Computed values

HfNb₂Mn (Immm, #71) by TM -> electronic DOS in a window of about ±0.2 eV centered on the Fermi energy 0.794 states/eV per atom, avg. Fermi velocity vF 3.975 10⁵ m/s